First-principles data

Compound & Functional & Remark & Longest Co-P bond length within the adsorbate [Å] & Longest F-P bond length within the adsorbate [Å] \\
\hline
Co(PF$_{3}$)$_{4}$* on Co/Si-terminated CoSi$_{2}$(110) & rev-vdW-DF2 & some starts fell apart, so it may be short-lived & 2.08 & 1.63 \\